{"formula": "NbWS3Se", "sg": "Pm", "xc": "HSE06+D3(BJ)", "remark": "doubtful: it includes the strain energy of another functional's geometry", "formation energy from the elements [eV/atom]": -1.03}
{"formula": "Sn6CuCo", "sg": "R-3, #148", "xc": "GGA-PBEsol", "mean atomic volume [Å³ per atom]": 22.6}
{"formula": "CoTi2", "sg": "I4/mcm, #140", "case": "(100) surface, 11.6 Å film", "xc": "SCAN+rVV10", "vacuum work function [eV]": 3.10}
{"formula": "Y3PSb2", "sg": "I4/mmm, #139", "xc": "r2SCAN+rVV10+SOC", "remark": "doubtful: it includes the strain energy of another functional's geometry", "formation energy from the elements [eV/atom]": -1.52}
{"formula": "Cs3AgF4", "sg": "Immm", "xc": "HSE06", "calculated min. direct gap [eV]": 4.053}
{"formula": "Sc6GeSe2S3", "sg": "C2/m", "xc": "PET-OMat-S (machine-learned potential)", "bulk modulus K [GPa]": 84}
{"formula": "stannite Cu2HgGeTe4", "sg": "I-42m", "xc": "r2SCAN+rVV10", "formation energy from the elements [eV/atom]": -0.12}
{"formula": "Ga2Se2S3", "sg": "Cm, #8", "xc": "PET-MAD-S 1.6 (machine-learned potential)", "bulk modulus K [GPa]": 24}
{"formula": "LaCaPTe", "sg": "R3m, #160", "case": "(11-20) surface, 6.5 Å film", "xc": "GGA-PBEsol", "γ_surf [J m-2]": 1.01}
{"formula": "Fe11AgGe4", "sg": "P-43m", "xc": "r²SCAN", "unit-cell edge length a [Å]": 5.844}
{"formula": "RuPdF6", "sg": "R-3, #148", "xc": "SevenNet-l3i5 (machine-learned potential)", "remark": "without LO-TO splitting", "highest optical phonon frequency at Γ [cm^-1]": 483}
{"formula": "ScSbS3", "sg": "P21/m, #11", "xc": "PET-OMat-S+D3(BJ) (machine-learned potential)", "mean atomic volume [Å³ per atom]": 22.5}
{"formula": "TaPd6Bi", "sg": "P4/mmm", "case": "neutral Pd-on-Bi antisite, 32-atom cell", "xc": "r²SCAN", "density of states within about 0.4 eV of the Fermi energy [states/eV per atom]": 0.437}
{"formula": "Si11Ge", "sg": "C2, #5", "xc": "Tersoff (force field)", "aggregate shear-wave velocity V_S [km/s]": 3.295, "Debye temperature Θ_D from the average sound velocity [K]": 406.5}
{"formula": "pyrite-type PdN2", "sg": "Pa-3", "xc": "vdW-DF3-opt2", "calculated HOMO-LUMO gap [eV]": 0.033}
{"formula": "Zn3Se2Te", "sg": "P3m1, #156", "case": "substitutional Bi impurity at the Se site (site 1 of 4), 1 in 16", "xc": "LDA", "remark": "doubtful", "total spin moment per cell [μ_B]": 0.452, "largest local magnetic moment (spin contribution) [μ_B]": 0.135}